Crystal  Case  Theory  Remark  Result
a Si dangling bond (backed by two Si and one O) near the interface of HfO2/SiO2 on Si(001) (model 2)  0.5 Å into the Si from interface 1, the upper (001) face of Si against SiO2, total charge -1, reaction: Si-H + H in a bond of the channel → bare Si + H2  hybrid DFT (HSE06)  one path at one site in one model; the bonds that change differ from those named; an end point may not be fully relaxed; this method missed its lab check  energy of the transition state relative to the neutral dangling bond alone, H2 in the gas and an electron at the conduction edge of Si 1.09 eV
am-InGaZnO4  In atom (neighbours O at 2.09, 2.09, 2.11, 2.15 and 2.29 Å; nearest metal Zn at 3.10 Å; 4.93 Å from the defect) at an O vacancy holding one H (charge 0; as H on metal; the missing O was bonded to 3 In; nearest metals In at 2.0 Å, In at 2.2 Å, In at 2.3 Å, Zn at 3.1 Å and In at 3.1 Å)  DFT (r2SCAN)  a learned potential made the glass; the structure isn't a minimum in HSE06; it may ionize in a larger cell; this form is never the stable one in HSE06  s-orbital spin population in the atom's PAW sphere 0.003 electrons; spin-up minus spin-down p occupancy of the atom's PAW sphere 0.000 electrons; d-projected spin population within the atomic PAW sphere 0.000 electrons
β-Si3N4(0001) with F and NH coverages of 6.0 and 6.0 nm⁻², respectively  ligand transfer F* + AlCl(CH3)2 → Cl* + AlF(CH3)2, which hands Cl to a top Si atom (originally bonded to 3 N and 1 F), 1.50 nm² cell  HSE06-D3(BJ)//r2SCAN+rVV10  not checked against measurements  reactant adsorption energy before reaction (negative means binding) -0.97 eV; reaction energy from the separated reactants to the separated products 0.34 eV
one Zr atom on free-standing pristine monolayer 1T-HfSe2  -  RPBE on r2SCAN+rVV10 geometries  not checked against measurements; assumes that the spin changes freely  penetration barrier through the sheet from the landing site 1.87 eV
clean (2 × 1) Si(001) surface  band of the Ge-B stretch of BH2 bonded to two Ge (the lower in wavenumber of 2 such; one mode per cell) at the reacting site after the step BH3(g) → BH2* + H* (at the two atoms of one dimer (bare Ge and bare Ge)), 2.4 nm² cell  DFT-PBEsol  not checked against measurements; the product may have lower forms  IR intensity per cell with the field normal to the surface 0.0 km/mol
amorphous In-Zn oxide (In:Zn = 2:1)  In atom (bonded to 4 O; 3.80 Å from the defect) at an O vacancy (charge 0; the missing O was bonded to 3 In; nearest metals In at 1.6 Å, In at 2.0 Å, In at 2.1 Å, Zn at 3.6 Å and Zn at 3.6 Å)  DFT (r2SCAN)  such values missed their lab check, which had only other elements; a learned potential made the glass  ¹¹⁵In NMR quadrupolar coupling parameter C_Q 184 MHz; asymmetry parameter η of the electric field gradient tensor 0.73
a-InGaZnO (In:Ga:Zn = 3:2:1)  In atom (with a share of the trapped electrons; neighbours O at 2.17, 2.24, 2.26, 2.27 and 2.31 Å; nearest metal In at 3.09 Å; 1.74 Å from the defect) at an O vacancy (charge 0; the missing O was bonded to 2 In and 1 Ga; nearest metals In at 1.7 Å, In at 1.9 Å, Ga at 2.6 Å, Ga at 3.1 Å and Ga at 3.4 Å)  LAK ΔSCF on r2SCAN geometries  not checked against measurements; a learned potential made the glass  In 3d core-level binding energy shift relative to the In average in the defect-free film -0.63 eV
gaseous C6HF5  name: pentafluorobenzene  binary-encounter-Bethe (BEB) theory on G0W0 levels//ωB97X-D3(BJ)  not checked against measurements  total electron-impact ionization cross section at 10 eV 0.0125 Å²; total electron-impact ionization cross section at 12 eV 0.386 Å²; total electron-impact ionization cross section at 15 eV 1.09 Å²; total electron-impact ionization cross section at 20 eV 3.15 Å²; total electron-impact ionization cross section at 30 eV 7.90 Å²; total electron-impact ionization cross section at 50 eV 13.0 Å²